diamond cubic Si (space group Fd-3m), V_{Si}-mediated Ge_{Si} diffusion, path: the lowest for long-range travel, charge 0 | HSE06 hybrid DFT (remark: a rival form or path lies close; the same calculation in r2SCAN missed its lab check) | migration volume (positive if pressure raises the barrier): -3.0 Å³ | strain derivative of the migration barrier for biaxial strain in the (001) plane (tensile positive): 23 meV/% | lowest (signed) strain coefficient of the migration energy among orientations, under uniaxial tension along [110]: -54 meV/% | upper limit over orientations of the slope of hopping barrier versus tensile strain, uniaxial loading along [110]: 75 meV/%